DFT results

According to GGA-PBEsol, MgCd3Zn2S6 (P3m1) has a hole effective mass mh* harmonically averaged over directions of 0.479 mₑ, a G_Hill of 20.20 GPa, an aggregate Young's modulus Y (VRH) of 54.90 GPa, an elastic tensor component C11 of 90.54 GPa and an elastic tensor component C12 of 51.22 GPa.

At the SevenNet-0 (machine-learned potential) level, BaSrCu2S2F2 (P4mm) (remark: without LO-TO splitting) shows a highest phonon wavenumber at q = 0 (without LO–TO splitting) of 288 cm⁻¹.